## a-InGaZnO₄ (cooling rate 270 K/ps), O atom (bonded to 1 In, 1 Ga and 1 Zn; 3.44 Å from the defect) at an O vacancy (charge +2; the missing O was bonded to 1 In, 2 Ga and 1 Zn; nearest metals Ga at 2.1 Å, In at 2.2 Å, Ga at 2.3 Å, Zn at 2.4 Å and Ga at 3.6 Å)
r²SCAN results
remark: such values missed their lab check; a learned potential made the glass
¹⁷O quadrupole coupling C_Q (eQV_zz/h): 4.96 MHz
quadrupole asymmetry parameter η: 0.21